Calculated properties

With r2SCAN, we obtain for the (11-20) surface of NaLi4NBr2 (R-3m) (7.6 Å film) an electron affinity χ of 1.81 eV. With GFN1-xTB (tight binding), we obtain for triclinic AlAs2Ga3PSb (P1) a compression modulus of 62 GPa. Calculations on Sc2Rh4Ag2B (I4/mmm) with HISS yield a mean density of states in a window of roughly ±0.4 eV centred on EF of 0.197 states/eV per atom, a Voigt–Reuss–Hill shear modulus of 64.49 GPa, an E_VRH of 171.6 GPa, an elastic stiffness constant C11 of 273.7 GPa, an elastic stiffness constant C12 of 74.34 GPa and an elastic stiffness constant C13 of 146.2 GPa. Calculations on Ni substituting for Pt in L12 CrPt3 (Pm-3m) (1 in 24) with PBEsol yield a mean density of states in a window of roughly ±0.4 eV centred on EF of 1.080 states/eV per atom, a spin polarisation near the Fermi level of 61.47 %, a total magnetization of the cell of 20.49 μB and a largest local spin magnetic moment μ_spin of 2.743 μB. Calculations on the (10-11) surface of CaO (P63/mmc) (8.3 Å film) with HSE06 yield an E_vac − E_VBM of 6.03 eV. Calculations on the (100) face of tetragonal Nb8Ni (I4/mmm) (19.1 Å thick layer) with r2SCAN+rVV10 yield an electron work function of 3.74 eV. Calculations on PtAgBi6 (R-3) with PBEsol (remark: without LO-TO splitting) yield a maximum zone-center phonon frequency (no LO-TO splitting) of 137 cm⁻¹. With HISS, we obtain for the (001) face of scheelite lutetium phosphate (5.5 Å thick layer) (remark: doubtful: it includes the strain energy of another functional's geometry) a surface formation energy of 0.83 J/m2. Calculations on a neutral Ni vacancy in Pt4Ni3 (R3) (28-atom cell) with r2SCAN+rVV10 yield a mean density of states in a window of roughly ±0.4 eV centred on EF of 1.038 states/eV per atom, a spin polarisation near the Fermi level of -49.75 %, a total magnetization of the cell of 15.65 μB and a largest local spin magnetic moment μ_spin of 1.038 μB. With PET-MAD-S 1.6 (machine-learned potential), we obtain for the (101) face of tetragonal AgF4La (P4/mmm) (9.9 Å thick layer) a surface formation energy of 0.46 J/m2. Calculations on the (100) face of tetragonal Hf8Sn (I4/mmm) (18.9 Å thick layer) with vdW-DF-C09 yield a mean density of states in a window of roughly ±0.2 eV centred on EF of 1.061 states/eV per atom. Calculations on a nanosheet of rhombohedral Hf2Se6Ta (R-3) (N = 2 layers) with rVV10 yield an electron work function of 5.06 eV. Calculations on the (11-20) face of hexagonal AlBaGa (P-6m2) (13.3 Å thick layer) with SCAN+rVV10 yield an electron work function of 3.23 eV. Calculations on rhombohedral AlMo3PtTi3 (R3) with PBEsol yield a mean density of states in a window of roughly ±0.4 eV centred on EF of 0.952 states/eV per atom. Calculations on P on the Si site (site 7 of 8) in monoclinic Ge5Si8Sn3 (Cm) (1 out of 16) with r2SCAN yield a cell length a of 17.51 Å, a unit-cell edge length b of 4.037 Å, a c-axis length of 13.40 Å, an average distance from the dopant site to its 4 nearest neighbors of 2.526 Å and a ΔV_atom/V_atom of -0.279 %. With optB88-vdW, we obtain for neutral Po on the Br site in orthorhombic BrPoSc (Pmmn) (24-atom supercell, elemental reference states) (remark: doubtful: it includes the strain energy of another functional's geometry) an E_form of 2.68 eV. Calculations on K3Na3Pt3SbTe5 (Cm) (middle pair) with HSE06 yield a calculated largest energy gap near the Fermi level of 0.697 eV, a calculated E_gap (HOMO-LUMO) of 0.697 eV, a total magnetization of the cell of 2 μB, a largest local spin magnetic moment μ_spin of 0.270 μB and a pair interaction energy (negative = attractive) of 0.012 eV. Calculations on a neutral Nb interstitial in HfNbInC (P-3m1) (32-atom cell) with BEEF-vdW yield a mean density of states in a window of roughly ±0.4 eV centred on EF of 0.436 states/eV per atom. Calculations on vanadium on the Zr site in a sheet of zirconium disulfide (6.25% V-doped) with PBEsol yield an electron affinity χ of 5.82 eV. With SG4, we obtain for Sb on the Si site (next to 6 Si) in rhombohedral GeSi7 (R-3m) (1 out of 28) a mean density of states in a window of roughly ±0.4 eV centred on EF of 0.448 states/eV per atom. Calculations on Cd on the Al site (site 1 of 3) in tetragonal Al10Cu4Ru (I4/mmm) (1 out of 20) with PBEsol yield a substitutional energy of 0.70 eV. With r2SCAN, we obtain for monoclinic AlNa2ScSe3Te (C2/m) a hole effective mass mh* harmonically averaged over directions of 0.384 m0 and a ΔH_mix relative to Na2AlScTe4 (P2/m) and Na2AlScSe4 (P2/m) of 27.51 meV atom⁻¹. With MACE-MPA-0 (machine-learned potential), we obtain for Bi on the Se site (next to 4 Zn) in trigonal HgSe2Te2Zn3 (P3m1) (1 out of 8) a substitutional energy of 1.95 eV. Calculations on neutral Ga on the In site (site 3 of 3) in triclinic AsGa4In3Sb6 (P1) (28-atom supercell, elemental reference states) with PBEsol yield an E_form of -0.14 eV.